Calculated properties

With r2SCAN+rVV10, we obtain for Sb-substituted 2H-MoTe2 (P63/mmc, 6.25% of the Te sublattice, 1.6×10²¹ dopants/cm³) (bulk layered crystal, periodic array of neutral dopants, at the undoped r2SCAN+rVV10 lattice) (remark: not checked against measurements) an average relative change in lattice parameter for an unconstrained cell of -0.477 %, a relative c-axis expansion expected on cell optimization of -2.033 %, a stress-free strain perpendicular to c of 0.301 %, a dopant-induced linear strain normalized to dopant density of -2.94 Å3 and a calculated lattice-strain contribution to the doping-induced band gap change of -0.114 eV.
Calculations on Si3Ge (P-4m2) with Te on 1.56% of the Ge sites (1.9×10²⁰ cm⁻³) (ordered alloy, periodic array of neutral dopants, at the undoped r2SCAN lattice) with r2SCAN meta-GGA (remark: not checked against measurements) yield an average relative change in lattice parameter for an unconstrained cell of 0.052 %, a relative c-axis expansion expected on cell optimization of 0.142 %, a stress-free strain perpendicular to c of 0.007 %, a dopant-induced linear strain normalized to dopant density of 2.77 Å3 and a calculated lattice-strain contribution to the doping-induced band gap change of -0.003 eV.
Calculations on 2H-stacked WSe2 (P63/mmc) in which nitrogen substitutes for 1% of the selenium atoms (impurity density 3.2×10²⁰ cm⁻³) (bulk layered crystal, periodic array of neutral dopants, at the undoped r2SCAN+rVV10 lattice) with r2SCAN+rVV10 (remark: not checked against measurements) yield an average relative change in lattice parameter for an unconstrained cell of -0.089 %, a relative c-axis expansion expected on cell optimization of -0.079 %, a stress-free strain perpendicular to c of -0.094 %, a dopant-induced linear strain normalized to dopant density of -2.77 Å3 and a calculated lattice-strain contribution to the doping-induced band gap change of -0.003 eV.
With r2SCAN meta-GGA, we obtain for P-doped InGaZnO4 (R3m, 11.1% of Zn sites substituted, 1.4×10²¹ cm⁻³) (crystal with Ga and Zn in separate layers, periodic array of neutral dopants, at the undoped r2SCAN lattice, site symmetry m) (remark: not checked against measurements; the host is distorted throughout the cell; another form is close in energy, and other methods may prefer it) an average relative change in lattice parameter for an unconstrained cell of 0.321 %, a relative c-axis expansion expected on cell optimization of 0.527 %, a stress-free strain perpendicular to c of 0.218 %, a dopant-induced linear strain normalized to dopant density of 2.36 Å3 and a calculated lattice-strain contribution to the doping-induced band gap change of -0.042 eV.
Calculations on Zn2SnO4 (P4122) with Cl on 6.25% of the O sites (3.1×10²¹ cm⁻³) (periodic array of neutral dopants, site beside 3 Zn and 1 Sn, at the undoped r2SCAN lattice) with r2SCAN meta-GGA (remark: not checked against measurements) yield an average relative change in lattice parameter for an unconstrained cell of 1.648 %, a relative c-axis expansion expected on cell optimization of 1.542 %, a stress-free strain perpendicular to c of 1.701 %, a dopant-induced linear strain normalized to dopant density of 5.34 Å3 and a calculated lattice-strain contribution to the doping-induced band gap change of -0.201 eV.
With r2SCAN meta-GGA, we obtain for hexagonal InN (P63mc) in which S substitutes for 2.78% of the N (dopant concentration 8.9×10²⁰ cm⁻³) (periodic array of neutral dopants, at the undoped r2SCAN lattice) (remark: not checked against measurements) an average relative change in lattice parameter for an unconstrained cell of 0.539 %, a relative c-axis expansion expected on cell optimization of 0.661 %, a stress-free strain perpendicular to c of 0.478 % and a dopant-induced linear strain normalized to dopant density of 6.05 Å3.
Calculations on InSb (space group F-43m) doped with 9.0×10²⁰ cm⁻³ Si occupying 6.25% of the In sublattice (periodic array of neutral dopants, at the undoped r2SCAN+rVV10 lattice) with r2SCAN meta-GGA (remark: not checked against measurements; rough, as the carriers share unlike valleys) yield an average relative change in lattice parameter for an unconstrained cell of -0.221 %, a dopant-induced linear strain normalized to dopant density of -2.45 Å3 and a calculated lattice-strain contribution to the doping-induced band gap change of 0.040 eV.
Calculations on 4H-SiC:Mn (P63mc, [Mn] = 3.0×10²¹ cm⁻³, 6.25% of Si sites) (periodic array of neutral dopants, site beside 4 C (quasi-cubic), at the undoped r2SCAN lattice, site symmetry 3m) with r2SCAN meta-GGA (remark: not checked against measurements; another form is close in energy, and other methods may prefer it) yield an average relative change in lattice parameter for an unconstrained cell of 0.301 %, a relative c-axis expansion expected on cell optimization of 0.228 %, a stress-free strain perpendicular to c of 0.337 %, a dopant-induced linear strain normalized to dopant density of 0.99 Å3 and a calculated lattice-strain contribution to the doping-induced band gap change of 0.006 eV.